vacant oxygen site near the boundary between the Al₂O₃ overlayer and indium-terminated InP(001), 0.1 Å into the amorphous Al2O3 from interface 1, the upper cation-terminated (001) face of InP against Al2O3 | r²SCAN (remark: one site in one model; one charge is only metastable; includes a wider rearrangement of the stack; the same calculation in HSE06 missed its lab check) | transition level above valence band of InP (0/-1): 1.45 eV | transition level above valence band of InP (-1/-2): 1.76 eV